Simulation summary

When TiN [Fm-3m, No. 225] (in uniaxial strain normal to (111), lateral lattice held) is calculated with DFT-r2SCAN (remark: past the first instability in r2SCAN), the distance between the Ti-N neighbours that the load stretches most (at 15% tensile strain) is 2.227 Å, the distance between the Ti-N neighbours that the load stretches most (at 18% tensile strain) is 2.250 Å, the distance between the Ti-N neighbours that the load stretches most (at 21% tensile strain) is 2.273 Å, the distance between the Ti-N neighbours that the load stretches most (at 24% tensile strain) is 2.297 Å, the distance between the Ti-N neighbours that the load stretches most (at 27% tensile strain) is 2.322 Å and the distance between the Ti-N neighbours that the load stretches most (at 30% tensile strain) is 2.346 Å.